{"compound": "low-density amorphous InGaZnO4 (5.53 g/cm³)", "system": "O atom (bonded to 1 In and 2 Ga; 2.65 Å from the defect) at an O vacancy holding one H (charge +1; as H on metal; the missing O was bonded to 2 In and 1 Ga; nearest metals Ga at 2.0 Å, In at 2.1 Å, In at 2.7 Å, Ga at 3.0 Å and Zn at 3.3 Å)", "method": "DFT (r2SCAN)", "remark": "such values missed their lab check; a learned potential made the glass", "quadrupole coupling C_Q of ¹⁷O [MHz]": 5.54, "field-gradient asymmetry η": 0.17}
{"compound": "amorphous In-Ga oxide (In:Ga = 1:2)", "system": "O atom (bonded to 2 In and 1 Ga at 1.89 to 2.10 Å), defect-free, quenched sample 2", "method": "r²SCAN with semicore states", "remark": "such values missed their lab check; a learned potential made the glass", "quadrupole coupling C_Q of ¹⁷O [MHz]": 5.04}